cubic Y$_{2}$O$_{3}$, vacancy on the yttrium sublattice, charge +1, spin 1, on the Y site with 6 O at a mean 2.28 Å, about C1 symmetry, nucleus: O with 4 Y at 2.29 to 2.31 Å, 6.38 Å from the atom with the most spin, mean of 2 alike / HSE (remark: the state is in doubt) / ¹⁷O hyperfine coupling (A$_{xx}$ + A$_{yy}$ + A$_{zz}$)/3: -1.53 MHz / oxygen-17 anisotropic hyperfine constant b, defined by A∥ = a + 2b: -1.51 MHz / quadrupolar coupling constant χ of oxygen-17: 0.94 MHz / η: 0.78 / spin density integrated over the atom's Voronoi cell: 0.016 electrons / p-orbital spin population in the atom's PAW sphere: 0.014 electrons
baddeleyite-type HfO$_{2}$, oxygen–oxygen complex (O$_{\mathrm{i}}$–O$_{\mathrm{i}}$), charge -1, spin 1/2, about C1 symmetry, nucleus: O with 1 O at 2.01 Å and 3 Hf at 2.08 to 2.25 Å, 2.01 Å from the atom with the most spin / HSE (remark: this charge is never the stable one) / ¹⁷O hyperfine coupling (A$_{xx}$ + A$_{yy}$ + A$_{zz}$)/3: -52.6 MHz / oxygen-17 anisotropic hyperfine constant b, defined by A∥ = a + 2b: -69.2 MHz / quadrupolar coupling constant χ of oxygen-17: -4.41 MHz / η: 0.35 / spin density integrated over the atom's Voronoi cell: 0.409 electrons / site-projected net spin of s character (PAW sphere): 0.009 electrons
ZnO, silicon–vacancy complex (Si$_{\mathrm{Zn}}$–V$_{\mathrm{Zn}}$), charge +2, spin 1, about Cs symmetry, nucleus: O with 4 Zn at 1.95 to 1.99 Å, 3.02 Å from the atom with the most spin, mean of 2 alike / PBEsol on HSE06 geometries / ¹⁷O hyperfine coupling (A$_{xx}$ + A$_{yy}$ + A$_{zz}$)/3: -1.06 MHz / oxygen-17 anisotropic hyperfine constant b, defined by A∥ = a + 2b: -3.83 MHz / quadrupolar coupling constant χ of oxygen-17: -0.61 MHz / spin density integrated over the atom's Voronoi cell: 0.049 electrons
Si2N2O in Cmc21, Al on Si's site next to a vacancy of O, charge 0, spin 1/2, about C1 symmetry, nucleus: O with 2 Si at 1.62 to 1.63 Å, 3.72 Å from the atom with the most spin, mean of 2 alike / HSE (remark: this charge is never the stable one) / ¹⁷O hyperfine coupling (A$_{xx}$ + A$_{yy}$ + A$_{zz}$)/3: -4.04 MHz / oxygen-17 anisotropic hyperfine constant b, defined by A∥ = a + 2b: -0.47 MHz / quadrupolar coupling constant χ of oxygen-17: -5.42 MHz / η: 0.08 / spin density integrated over the atom's Voronoi cell: 0.003 electrons / p-orbital spin population in the atom's PAW sphere: 0.002 electrons